r2SCAN run on CdZnSeS (R3m) finished: ρ = 5.01 g/cc, signed distance to the hull of all other phases (positive above) = 86 meV atom⁻¹, atomization energy per atom = 2.79 eV atom⁻¹
an independent-particle absorption spectrum (r²SCAN+rVV10, shifted to HSE06's gap) run on monoclinic LiGa2AlTe3 (#13) finished: theoretical offset of the absorption edge above E_g = 0.53 eV, optical anisotropy Δn (589 nm) = 0.012, 589 nm refractive index = 3.23
r2SCAN run on tetragonal Li2MgThS4 (#121) finished: 58.4 nm reflectivity calculated with time-dependent DFT = 4.7 %, 30.4 nm reflectivity calculated with time-dependent DFT = 0.34 %, 1/α at 58.4 nm (TDDFT) = 17.6 nm, 1/α at 30.4 nm (TDDFT) = 102.7 nm
HSE06 run on orthorhombic Zn2Ru5Te12 (#31) finished: theoretical band-gap energy = 0.91 eV
r2SCAN run on triclinic CsIr3Te8 (#2) finished: E_f = -0.43 eV atom⁻¹
PBEsol run on cubic Hf3SnO8 (#215) finished: shear modulus μ = 51 GPa, Young's modulus of elasticity = 142 GPa
r²SCAN+rVV10 run on trigonal KSc2Te3 (#164) finished: mean atomic volume = 29.5 Å³/atom
r2SCAN run on PdPt3Se4 (P42/m) finished: E_f = -0.38 eV atom⁻¹